Simulation summary

Ti3Ta2Al3 [Immm] by DFT (r2SCAN) => electrons per atom (filled shells, Ti 3d) 2.9, band centre from the Fermi level (filled shells, Ti 3d) -1.49 eV, electrons per atom (filled shells, Ta 5d) 4.1, band centre from the Fermi level (filled shells, Ta 5d) -2.10 eV, electrons per atom (filled shells, Al 3p) 2.4, band centre from the Fermi level (filled shells, Al 3p) -2.96 eV
TaRuB [Pmma] by DFT (r2SCAN) => electrons per atom (filled shells, Ta 5d) 3.8, band centre from the Fermi level (filled shells, Ta 5d) -3.88 eV, electrons per atom (filled shells, Ru 4d) 7.2, band centre from the Fermi level (filled shells, Ru 4d) -3.76 eV, electrons per atom (filled shells, B 2p) 2.6, band centre from the Fermi level (filled shells, B 2p) -4.81 eV
Ti₃Pd₄Cu₂ [C2/c] by DFT (r2SCAN) => electrons per atom (filled shells, Ti 3d) 2.8, band centre from the Fermi level (filled shells, Ti 3d) -2.35 eV, electrons per atom (filled shells, Pd 4d) 9.2, band centre from the Fermi level (filled shells, Pd 4d) -3.86 eV, electrons per atom (filled shells, Cu 3d) 9.7, band centre from the Fermi level (filled shells, Cu 3d) -3.42 eV
NiIrZn₂ [P4/mmm] by DFT (r2SCAN) => electrons per atom (filled shells, Ni 3d) 9.1, band centre from the Fermi level (filled shells, Ni 3d) -1.31 eV, electrons per atom (filled shells, Ir 5d) 8.5, band centre from the Fermi level (filled shells, Ir 5d) -2.65 eV, electrons per atom (filled shells, Zn 3d) 10, band centre from the Fermi level (filled shells, Zn 3d) -7.10 eV
Ir₆GaAl₅ [Cmmm] by DFT (r2SCAN) => electrons per atom (filled shells, Al 3p) 2.1, band centre from the Fermi level (filled shells, Al 3p) -5.82 eV
La₅Ge₂Bi [I4/mcm] by DFT (r2SCAN) => electrons per atom (filled shells, La 5d) 2.1, band centre from the Fermi level (filled shells, La 5d) -1.61 eV, electrons per atom (filled shells, La 4f) 0.1, band centre from the Fermi level (filled shells, La 4f) -1.23 eV, electrons per atom (filled shells, Ge 4s) 1.4, band centre from the Fermi level (filled shells, Ge 4s) -7.86 eV
Sr₄N₂Te [Cmcm] by r2SCAN+rVV10 => electrons per atom (filled shells, N 2p) 4.8, band centre from the valence band top (filled shells, N 2p) -0.61 eV, electrons per atom (filled shells, Te 5s) 1.8, band centre from the valence band top (filled shells, Te 5s) -10.97 eV, electrons per atom (filled shells, Te 5p) 5.3, band centre from the valence band top (filled shells, Te 5p) -2.69 eV
SrFeGe₃ [I4mm] by DFT (r2SCAN) => electrons per atom (filled shells, Fe 3d) 6.8, band centre from the Fermi level (filled shells, Fe 3d) -2.44 eV, electrons per atom (filled shells, Ge 4s) 1.6, band centre from the Fermi level (filled shells, Ge 4s) -8.43 eV, electrons per atom (filled shells, Ge 4p) 3.0, band centre from the Fermi level (filled shells, Ge 4p) -3.13 eV
SrTiRhP₂ [I4̄m2] by DFT (r2SCAN) => electrons per atom (filled shells, Ti 3d) 3.0, band centre from the Fermi level (filled shells, Ti 3d) -2.32 eV, electrons per atom (filled shells, Rh 4d) 8.4, band centre from the Fermi level (filled shells, Rh 4d) -3.01 eV, electrons per atom (filled shells, P 3p) 4.1, band centre from the Fermi level (filled shells, P 3p) -3.59 eV
C₁₀H₈CdN₆S₂ [Cmce] by r2SCAN+rVV10 => electrons per atom (filled shells, Cd 4d) 9.9, band centre from the valence band top (filled shells, Cd 4d) -7.03 eV, electrons per atom (filled shells, C 2p) 2.3, band centre from the valence band top (filled shells, C 2p) -5.27 eV, electrons per atom (filled shells, N 2p) 3.4, band centre from the valence band top (filled shells, N 2p) -4.04 eV
Ca11Ga7 [Fm-3m] by DFT (r2SCAN) => electrons per atom (filled shells, Ga 4s) 1.5, band centre from the Fermi level (filled shells, Ga 4s) -5.53 eV, electrons per atom (filled shells, Ga 4p) 3.2, band centre from the Fermi level (filled shells, Ga 4p) -1.37 eV
La₄RuSn₈ [Pmm2] by DFT (r2SCAN) => electrons per atom (filled shells, La 5d) 2.2, band centre from the Fermi level (filled shells, La 5d) -1.91 eV, electrons per atom (filled shells, La 4f) 0.1, band centre from the Fermi level (filled shells, La 4f) -1.25 eV, electrons per atom (filled shells, Ru 4d) 7.6, band centre from the Fermi level (filled shells, Ru 4d) -1.98 eV